Calculated properties

| Crystal | Symmetry | Case | Functional | Result |
|---|---|---|---|---|
| SrNbO$_{3}$ | R-3c, rhombohedral | (11-20) surface, 5.7 Å thin film | r2SCAN | electron work function 2.77 eV |
| SrSbAsO$_{6}$ | P312, trigonal | (11-20) surface, 10.2 Å thin film | r²SCAN+rVV10 | electron affinity χ 4.48 eV |